breaking of the Si-N bond by F⁻(aq) in silicon nitride modeled as the cluster Si(OH)3-NHSi(NH2)3, 3 further explicit waters, etchant at 1 mol/L, associative path by ωB97M-V/SMD//B3LYP-D4 (remark: this method missed its lab check) => electronic energy of the reactant complex relative to the isolated reactants -60.6 kJ mol⁻¹, ΔE‡_el (separated reactants → TS1, Si-F bond formation) -44.0 kJ mol⁻¹, electronic energy of adduct IM1 with respect to the separated reactants -54.3 kJ mol⁻¹, electronic energy change from the isolated reactants to transition state 2 (2 transfers of hydrogen) 8.1 kJ mol⁻¹, electronic energy ΔE of intermediate 2 (adduct) referenced to the free reactants -29.0 kJ mol⁻¹, ΔE_el of the Si–N bond-breaking transition state TS3 vs. separated reactants -27.7 kJ mol⁻¹
the aqueous cleavage of the Zr-O bond of Zr(OH)3-OZr(OH)3 (a cluster model of ZrO2) by HF2⁻, 1 further explicit water, etchant at 1 mol/L, a path on which the metal first binds the new group by ωB97M-V/SMD//B3LYP-D4 (remark: this method missed its lab check; includes the metal's uptake of water; the metal may hold too few waters; with so few waters the separated reactants lie too high, so the etchant seems too reactive; forms with a further bridge, which can be much lower, were left out) => electronic energy of the reactant complex relative to the isolated reactants -82.3 kJ mol⁻¹, ΔE‡_el (separated reactants → TS1, Zr-F bond formation) -61.9 kJ mol⁻¹, first-intermediate electronic energy (after the metal binds a new group other than water, before bond cleavage) referenced to the reactants at infinite separation -151.3 kJ mol⁻¹, ΔE‡_elec (separated reactants → TS2, Zr–F bond formation) -122.7 kJ mol⁻¹, ΔE_el of INT2 vs. separated reactants (scissile bond intact, new non-aqua ligand on the metal) -201.7 kJ mol⁻¹, TS3 electronic energy (H transfer, vs. free reactants) -137.1 kJ mol⁻¹
Si-C cleavage by HF(aq) in Si(OH)3-CH2SiH3 (cluster model for SiC or SiCO), 6 further explicit waters, etchant at 1 mol/L, dissociative path by ωB97M-V/SMD//B3LYP-D4 (remark: this method missed its lab check) => electronic energy of the reactant complex relative to the isolated reactants -53.3 kJ mol⁻¹, ΔE_elec(TS1), H transfer, referenced to separated reactants 95.6 kJ mol⁻¹, electronic energy of the first intermediate relative to the separated reactants (with the bond whole) 83.0 kJ/mol, electronic energy of transition state 2, where the silicon–carbon bond breaks and 2 hydrogen transfers occur, relative to infinitely separated reactants 95.6 kJ mol⁻¹, electronic energy of the second intermediate relative to the separated reactants (with the bond broken and nothing in its place) 72.9 kJ/mol, product complex (PC) electronic energy relative to infinitely separated reactants -153.1 kJ mol⁻¹
acid hydrolysis of the Si-O bond in Si(OH)3-OH by aqueous H3O⁺, no further explicit waters, etchant at 1 mol/L, associative path by ωB97M-V/SMD//B3LYP-D4 (remark: this method missed its lab check; with so few waters the separated reactants lie too high, so the etchant seems too reactive) => electronic energy of the reactant complex relative to the isolated reactants -36.0 kJ mol⁻¹, ΔE‡_el (separated reactants → TS1, Si-O bond formation) 13.1 kJ mol⁻¹, electronic energy of the intermediate adduct with respect to the isolated reactants -20.5 kJ mol⁻¹, electronic energy of the second saddle point (Si-O breaking) relative to the separated-reactant asymptote 12.4 kJ mol⁻¹, product complex (PC) electronic energy relative to infinitely separated reactants -35.7 kJ mol⁻¹
Mo–O bond cleavage in MoO2(OH)-OMoO2OH (a cluster model of MoO3) by H2O2 in aqueous solution with the reagent's O–O bond left intact, 3 further explicit waters, etchant at 1 mol/L, a path on which the metal first binds the new group by ωB97M-V/SMD//B3LYP-D4 (remark: this method missed its lab check; includes the metal's uptake of water; the metal may hold too few waters; forms with a further bridge, which can be much lower, were left out) => electronic energy of the reactant complex relative to the isolated reactants -75.1 kJ mol⁻¹, ΔE‡_el (separated reactants → TS1, Mo-O bond formation) -54.0 kJ mol⁻¹, first-intermediate electronic energy (after the metal binds a new group other than water, before bond cleavage) referenced to the reactants at infinite separation -72.0 kJ mol⁻¹, ΔE_el of INT2 vs. separated reactants (scissile bond intact, new non-aqua ligand on the metal) -86.6 kJ mol⁻¹, TS3 electronic energy (H transfer, vs. free reactants) -47.1 kJ mol⁻¹
aqueous Si-O scission with F⁻ as the etching species (SiF3-OSi(OH)3 cluster for SiO2), 1 further explicit water, etchant at 1 mol/L, associative path by ωB97M-V/SMD//B3LYP-D4 (remark: this method missed its lab check; with so few waters the separated reactants lie too high, so the etchant seems too reactive) => electronic energy of the reactant complex relative to the isolated reactants -73.0 kJ mol⁻¹, ΔE‡_el (separated reactants → TS1, Si-F bond formation) -75.5 kJ mol⁻¹, electronic energy of adduct IM1 with respect to the separated reactants -132.1 kJ mol⁻¹, ΔE‡_elec (separated reactants → TS2, Si–O bond formation) -114.0 kJ mol⁻¹, electronic energy ΔE of intermediate 2 (adduct) referenced to the free reactants -131.5 kJ mol⁻¹, electronic energy of TS3 (Si–O bond cleavage and H transfer) relative to separated reactants -60.8 kJ mol⁻¹
Cd–Se bond cleavage in Cd(OH)(H2O)2-SeH (a cluster model of CdSe) by HBr in aqueous solution, 3 further explicit waters, etchant at 1 mol/L, its parts already together, a path on which the metal first binds the new group by ωB97M-V/SMD//B3LYP-D4 (remark: this method missed its lab check; includes the metal's uptake of water; the metal may hold too few waters) => electronic energy of the reactant complex relative to the isolated reactants -148.3 kJ mol⁻¹, ΔE‡_el (separated reactants → TS1, Cd-Br bond formation) -137.1 kJ mol⁻¹, electronic energy of the intermediate (bond intact, new non-water ligand on the metal) relative to separated reactants -169.4 kJ mol⁻¹, electronic energy of the second saddle point (Cd-Se breaking) relative to the separated-reactant asymptote -115.3 kJ mol⁻¹, product complex (PC) electronic energy relative to infinitely separated reactants -118.0 kJ mol⁻¹
Si-O bond of Si(OH)3-OB(OH)2 (model cluster of borosilicate glass) cleaved in water by HF with added H3PO4, 3 further explicit waters, etchant at 1 mol/L, its parts already together, associative path by ωB97M-V/SMD//B3LYP-D4 (remark: this method missed its lab check) => electronic energy of the reactant complex relative to the isolated reactants -42.7 kJ mol⁻¹, electronic energy of TS1 (Si–F bond formation and 2 H transfers) relative to the separated reactants -2.0 kJ mol⁻¹, electronic energy of adduct IM1 with respect to the separated reactants -53.1 kJ mol⁻¹, ΔE_elec of the H-transfer transition state TS2 vs. separated reactants -38.3 kJ mol⁻¹, electronic energy ΔE of intermediate 2 (adduct) referenced to the free reactants -48.0 kJ mol⁻¹, TS3 electronic energy (H transfer, vs. free reactants) -44.3 kJ mol⁻¹
oxidation by aqueous peracetic acid (PAA) of the Si-H bond in silicon modeled as a SiH(SiH3)F-H cluster, 3 further explicit waters, etchant at 1 mol/L, multistep oxidation by ωB97M-V/SMD//B3LYP-D4 (remark: this method missed its lab check) => electronic energy of the reactant complex relative to the isolated reactants -29.6 kJ mol⁻¹, electronic energy of TS1 (Si–O bond formation and H transfer) relative to the separated reactants -10.0 kJ mol⁻¹, electronic energy of the intermediate adduct with respect to the isolated reactants -15.6 kJ mol⁻¹, ΔE_TS2 vs. isolated reactants, H-O formation + Si-H scission + O-O scission + H transfer 41.0 kJ mol⁻¹, product complex (PC) electronic energy relative to infinitely separated reactants -486.1 kJ mol⁻¹
the aqueous cleavage of the Ge-O bond of GeH(SiH3)2-OH (a cluster model of SiGe) by acid hydrolysis with H3O⁺, 3 further explicit waters, etchant at 1 mol/L, associative path by ωB97M-V/SMD//B3LYP-D4 (remark: this method missed its lab check) => electronic energy of the reactant complex relative to the isolated reactants -42.9 kJ mol⁻¹, electronic energy of TS1 (Ge–O bond formation and H transfer) relative to the separated reactants -29.2 kJ mol⁻¹, electronic energy of the intermediate adduct with respect to the isolated reactants -42.2 kJ mol⁻¹, electronic energy of TS2 (Ge-O bond cleavage and H transfer) relative to the separated reactants -28.7 kJ mol⁻¹, product complex (PC) electronic energy relative to infinitely separated reactants -44.3 kJ mol⁻¹
aqueous germanium–germanium bond oxidation in the Ge(GeH3)2(OH)–GeH3 cluster model of Ge with ClO⁻ as the oxidant, 3 further explicit waters, etchant at 1 mol/L, one-step oxidation by ωB97M-V/SMD//B3LYP-D4 (remark: this method missed its lab check) => electronic energy of the reactant complex relative to the isolated reactants -47.0 kJ mol⁻¹, electronic energy of the transition state relative to the separated reactants (2 Ge-O bonds form, Ge-Ge breaks and O-Cl breaks) 19.6 kJ/mol, product complex (PC) electronic energy relative to infinitely separated reactants -410.4 kJ mol⁻¹
Hf–O bond cleavage in Hf(OH)F2-OHf(OH)3 (a cluster model of HfO2) by HF in aqueous solution, 3 further explicit waters, etchant at 1 mol/L, a path on which the metal first binds the new group by ωB97M-V/SMD//B3LYP-D4 (remark: this method missed its lab check; includes the metal's uptake of water; the metal may hold too few waters; forms with a further bridge, which can be much lower, were left out) => electronic energy of the reactant complex relative to the isolated reactants -165.4 kJ mol⁻¹, electronic energy of TS1 (Hf–F bond formation and H transfer) relative to the separated reactants -142.3 kJ mol⁻¹, electronic energy of the intermediate (bond intact, new non-water ligand on the metal) relative to separated reactants -238.5 kJ mol⁻¹, electronic energy of the second saddle point (Hf-O breaking) relative to the separated-reactant asymptote -171.8 kJ mol⁻¹, product complex (PC) electronic energy relative to infinitely separated reactants -191.5 kJ mol⁻¹
SiF3-Si(GeH3)3 + H2O2 reaction in water (Si-Si bond oxidation, SiGe cluster model), 3 further explicit waters, etchant at 1 mol/L, multistep oxidation by ωB97M-V/SMD//B3LYP-D4 (remark: this method missed its lab check) => electronic energy of the reactant complex relative to the isolated reactants -27.5 kJ mol⁻¹, electronic energy of TS1 (Si–O bond formation and H transfer) relative to the separated reactants -18.6 kJ mol⁻¹, electronic energy of the intermediate adduct with respect to the isolated reactants -32.2 kJ mol⁻¹, electronic energy of the second transition state relative to the separated reactants (2 Si-O bonds form, Si-Si breaks, O-O breaks and H transfer) 6.3 kJ/mol, product complex (PC) electronic energy relative to infinitely separated reactants -563.8 kJ mol⁻¹
aqueous Si(OH)3-OSi(OSiH3)3 + HF + H3O⁺ reaction (Si–O cleavage, SiO2 cluster model), 3 further explicit waters, etchant at 1 mol/L, its parts already together, associative path by ωB97M-V/SMD//B3LYP-D4 (remark: this method missed its lab check) => electronic energy of the reactant complex relative to the isolated reactants -42.7 kJ mol⁻¹, electronic energy of TS1 (Si–F bond formation and H transfer) relative to the separated reactants -24.3 kJ mol⁻¹, electronic energy of adduct IM1 with respect to the separated reactants -58.1 kJ mol⁻¹, ΔE_elec of the H-transfer transition state TS2 vs. separated reactants -49.4 kJ mol⁻¹, electronic energy ΔE of intermediate 2 (adduct) referenced to the free reactants -52.5 kJ mol⁻¹, ΔE_el of the Si–O bond-breaking transition state TS3 vs. separated reactants -45.2 kJ mol⁻¹
aqueous Zr-O scission with F⁻ as the etching species (Zr(OH)3-OZr(OH)3 cluster for ZrO2), 3 further explicit waters, etchant at 1 mol/L, a path on which the metal first binds the new group by ωB97M-V/SMD//B3LYP-D4 (remark: this method missed its lab check; includes the metal's uptake of water; the metal may hold too few waters; forms with a further bridge, which can be much lower, were left out) => electronic energy of the reactant complex relative to the isolated reactants -140.2 kJ mol⁻¹, ΔE‡_el (separated reactants → TS1, Zr-F bond formation) -125.1 kJ mol⁻¹, electronic energy of the second saddle point (Zr-O breaking) relative to the separated-reactant asymptote -137.8 kJ mol⁻¹
cleavage of the Ge-H bond of GeH(SiH3)2-H (a cluster model of SiGe) by HF2⁻ with NH4⁺ in aqueous solution, 3 further explicit waters, etchant at 1 mol/L, its parts already together, direct path with no adduct by ωB97M-V/SMD//B3LYP-D4 (remark: this method missed its lab check) => electronic energy of the reactant complex relative to the isolated reactants -24.7 kJ mol⁻¹, electronic energy of the transition state relative to the separated reactants (Ge-F forms, Ge-H breaks and H transfer) 84.9 kJ/mol, product complex (PC) electronic energy relative to infinitely separated reactants -14.5 kJ mol⁻¹
Si-Ge bond breaking by H2O, with assistance from H3PO4, in the water-solvated Si(GeH3)2(OH)-GeH3 cluster model of SiGe, 3 further explicit waters, etchant at 1 mol/L, direct path with no adduct by ωB97M-V/SMD//B3LYP-D4 (remark: this method missed its lab check) => electronic energy of the reactant complex relative to the isolated reactants -53.3 kJ mol⁻¹, electronic energy of the first transition state relative to the separated reactants (Si-O forms, Si-Ge breaks and H transfer) 33.2 kJ/mol, electronic energy of the post-cleavage intermediate (new group on the central atom) minus the sum of the electronic energies of the isolated reactants 24.5 kJ mol⁻¹, electronic energy change from the isolated reactants to transition state 2 (2 transfers of hydrogen) 40.4 kJ mol⁻¹, product complex (PC) electronic energy relative to infinitely separated reactants -104.6 kJ mol⁻¹
wet-chemical Ge-H bond oxidation by aqueous H2O2 in a Ge(SiH3)(OH)2-H cluster representing SiGe, 3 further explicit waters, etchant at 1 mol/L, multistep oxidation by ωB97M-V/SMD//B3LYP-D4 (remark: this method missed its lab check) => electronic energy of the reactant complex relative to the isolated reactants -43.8 kJ mol⁻¹, electronic energy of TS1 (Ge–O bond formation and 2 H transfers) relative to the separated reactants 27.2 kJ mol⁻¹, electronic energy of the intermediate adduct with respect to the isolated reactants 21.2 kJ mol⁻¹, relative electronic energy of TS2 (H-O forming, Ge-H breaking, O-O breaking) vs. separated reactants 90.6 kJ mol⁻¹, product complex (PC) electronic energy relative to infinitely separated reactants -430.9 kJ mol⁻¹
acid hydrolysis of the W–O bond in the WO3 cluster model WO2(OH)-OWO2OH by aqueous H3O⁺, 6 further explicit waters, etchant at 1 mol/L, hydrolysis by ωB97M-V/SMD//B3LYP-D4 (remark: this method missed its lab check; includes the metal's uptake of water; the metal may hold too few waters; forms with a further bridge, which can be much lower, were left out) => electronic energy of the reactant complex relative to the isolated reactants -136.1 kJ mol⁻¹, TS electronic energy relative to free reactants (W-O bond breaking) -86.9 kJ mol⁻¹, product complex (PC) electronic energy relative to infinitely separated reactants -102.7 kJ mol⁻¹
oxidation of the Ge-Si linkage of the cluster GeH(SiH3)(OH)-SiH3, modelling SiGe, by aqueous CH₃COOOH in the presence of HF, 3 further explicit waters, etchant at 1 mol/L, its parts already together, multistep oxidation by ωB97M-V/SMD//B3LYP-D4 (remark: this method missed its lab check) => electronic energy of the reactant complex relative to the isolated reactants -39.3 kJ mol⁻¹, electronic energy of TS1 (Si–O bond formation and 3 H transfers) relative to the separated reactants 10.9 kJ mol⁻¹, bond-intact intermediate electronic energy relative to separated reactants 4.6 kJ mol⁻¹, electronic energy of the second transition state relative to the separated reactants (Ge-O forms, Ge-Si breaks, O-O breaks and 3 H transfers) 21.0 kJ/mol, product complex (PC) electronic energy relative to infinitely separated reactants -503.6 kJ mol⁻¹
Si-Si bond cleavage in Si(SiH3)(OH)2-SiH3 (a cluster model of silicon) by OH⁻ in aqueous solution, 1 further explicit water, etchant at 1 mol/L, associative path by ωB97M-V/SMD//B3LYP-D4 (remark: this method missed its lab check; with so few waters the separated reactants lie too high, so the etchant seems too reactive) => electronic energy of the reactant complex relative to the isolated reactants -85.5 kJ mol⁻¹, electronic energy of TS1 (Si–O bond formation and 2 H transfers) relative to the separated reactants -38.0 kJ mol⁻¹, electronic energy of adduct IM1 with respect to the separated reactants -76.8 kJ mol⁻¹, E_elec of the Si–Si cleavage transition state TS2 relative to the sum of the isolated reactant energies -71.4 kJ mol⁻¹, relative electronic energy of the second intermediate (bond cleaved, new group at the center, separated reactants set to zero) -101.1 kJ mol⁻¹, TS3 electronic energy (H transfer, vs. free reactants) -79.0 kJ mol⁻¹
aqueous oxidation of the Si-Si bond of SiH2-SiH2 in the ring SiH2(SiH2)4 (a cluster model of amorphous silicon) by H2O2, 3 further explicit waters, etchant at 1 mol/L, multistep oxidation by ωB97M-V/SMD//B3LYP-D4 (remark: this method missed its lab check) => electronic energy of the reactant complex relative to the isolated reactants -28.6 kJ mol⁻¹, electronic energy of TS1 (Si–O bond formation and 2 H transfers) relative to the separated reactants 48.2 kJ mol⁻¹, electronic energy of the intermediate adduct with respect to the isolated reactants 45.4 kJ mol⁻¹, ΔE_el of the second saddle point vs. separated reactants, Si-O forms, Si-Si breaks, O-O breaks and H transfer 79.1 kJ mol⁻¹, product complex (PC) electronic energy relative to infinitely separated reactants -525.3 kJ mol⁻¹
Si–Si oxidation reaction between the HO2⁻ anion and the Si(SiH3)(OH)2–SiH3 molecular cluster model of silicon in water, 1 further explicit water, etchant at 1 mol/L, multistep oxidation by ωB97M-V/SMD//B3LYP-D4 (remark: this method missed its lab check; with so few waters the separated reactants lie too high, so the etchant seems too reactive) => electronic energy of the reactant complex relative to the isolated reactants -67.7 kJ mol⁻¹, electronic energy of the intermediate adduct with respect to the isolated reactants -75.3 kJ mol⁻¹, ΔE_el of the second saddle point vs. separated reactants, Si-O forms, Si-Si breaks, O-O breaks and H transfer -56.0 kJ mol⁻¹, product complex (PC) electronic energy relative to infinitely separated reactants -621.5 kJ mol⁻¹
Si(OH)2F–GeH3 + H2O (aqueous Si–Ge cleavage, SiGe cluster model), 3 further explicit waters, in pure water, associative path by ωB97M-V/SMD//B3LYP-D4 (remark: this method missed its lab check) => electronic energy of the reactant complex relative to the isolated reactants -40.1 kJ mol⁻¹, electronic energy of TS1 (Si–O bond formation and 2 H transfers) relative to the separated reactants 12.1 kJ mol⁻¹, electronic energy of adduct IM1 with respect to the separated reactants -8.2 kJ mol⁻¹, electronic energy of the second saddle point (Si-Ge breaking) relative to the separated-reactant asymptote 22.4 kJ mol⁻¹, relative electronic energy of the second intermediate (bond cleaved, new group at the center, separated reactants set to zero) 3.3 kJ mol⁻¹, TS3 electronic energy (H transfer, vs. free reactants) 5.1 kJ mol⁻¹
the aqueous cleavage of the Si-H bond of Si(SiH3)F2-H (a cluster model of silicon) by water (helped by NH3), 3 further explicit waters, etchant at 1 mol/L, associative path by ωB97M-V/SMD//B3LYP-D4 (remark: this method missed its lab check) => electronic energy of the reactant complex relative to the isolated reactants -31.6 kJ mol⁻¹, electronic energy of TS1 (Si–O bond formation and 2 H transfers) relative to the separated reactants -26.3 kJ mol⁻¹, electronic energy of the intermediate adduct with respect to the isolated reactants -94.3 kJ mol⁻¹, electronic energy of the second transition state (Si–H bond breaking with hydrogen transfer) with respect to the isolated reactants -12.7 kJ mol⁻¹, product complex (PC) electronic energy relative to infinitely separated reactants -128.5 kJ mol⁻¹